Crystal; Method; Remark; Result
Pm-3m YAg(110) on P4/mmm MnPt(110); r2SCAN+rVV10; -; "work of separation 3.10 J/m^2; d_min (film–substrate) 2.66 Å; Φ(YAg) − Φ(MnPt) -1.22 eV"
B6As(0001) with a cubic GaN(111)B overlayer, lattice match 3; r2SCAN+rVV10; -; "work of separation 5.36 J/m^2; d_min (film–substrate) 1.53 Å; interfacial dipole energy 0.637 eV"
CdTe(100) with an AgInTe2(001) overlayer, lattice match 2; r2SCAN+rVV10; -; "work of separation 1.37 J/m^2; d_min (film–substrate) 2.79 Å; interfacial dipole energy -0.134 eV"
Cr(110) on Ti2N(101) (anti-rutile structure); r2SCAN+rVV10; -; "work of separation 3.21 J/m^2; W_ad (capped at 2γ_metal) 3.21 J/m^2; contact angle θ 88.6 deg; interfacial distance 1.96 Å"
Cmcm SrSn(111) on Fm-3m SrS(100); r2SCAN+rVV10; this method failed a lab check: work of separation; work of separation 0.424 J/m^2
Ti5Se4(110) with a Pb(100) overlayer; r2SCAN+rVV10; -; "work of separation 0.737 J/m^2; d_min (film–substrate) 3.04 Å; Φ(Pb) − Φ(Ti5Se4) 0.225 eV"
F-43m InAs(100) on Pca21 PtGeSe(010); r2SCAN+rVV10; -; "work of separation 0.871 J/m^2; d_min (film–substrate) 2.73 Å; interfacial dipole energy -1.09 eV"
Ba2ZrO4(001) with a Se(10-10) overlayer; r2SCAN+rVV10; -; "work of separation 0.559 J/m^2; d_min (film–substrate) 1.89 Å; interfacial dipole energy 2.05 eV"
PdS(110) with a Cu(111) overlayer; r2SCAN+rVV10; this method failed a lab check: work of separation; work of separation 1.65 J/m^2
Pm-3m ErMg(111) on P63/mmc Ru(0001); r2SCAN+rVV10; -; "work of separation 3.50 J/m^2; d_min (film–substrate) 2.65 Å; Φ(ErMg) − Φ(Ru) -2.21 eV"
CuInO2(01-12) with a NdSb(100) overlayer; r2SCAN+rVV10; this method failed a lab check: work of separation; work of separation 1.03 J/m^2
NiSi(001) with a Mg(0001) overlayer; r2SCAN+rVV10; -; "work of separation 2.36 J/m^2; d_min (film–substrate) 2.61 Å; Φ(Mg) − Φ(NiSi) -0.744 eV"